Calculated properties

Task: estimate the SCAN result for LaFeTe3 in Pm-3m.
Answer: density of states within about 0.2 eV of the Fermi energy 1.204 states/eV per atom, spin polarization near the Fermi level -62.48 % and largest local spin magnetic moment μ_spin 2.955 Bohr magnetons